Calculated properties

fifth transition state in the aqueous cleavage of the Si-O bond of SiF3-OSi(OH)3 (a cluster model of SiO2) by H3PO4, 4 further explicit waters, etchant at 1 mol/L, associative path; at this point: Si-O breaks by B3LYP-D4/C-PCM (remark: the vibrations don't confirm a saddle) -> Si-O bond distance (bond to the leaving group) 2.802 Å, magnitude of the imaginary vibrational frequency 22 1/cm
first intermediate in the aqueous cleavage of the Si-O bond of Si(CF3)(OH)2-OSiH3 (a cluster model of a low-k film or a silane's monolayer) by HF with H3O⁺, 3 further explicit waters, etchant at 1 mol/L, its parts already together, associative path; at this point: adduct by B3LYP-D4/C-PCM -> Si-O bond distance (bond to the leaving group) 1.652 Å, Si–F bond distance (new bond) 1.731 Å, bond angle between the newly attached and departing groups 92 °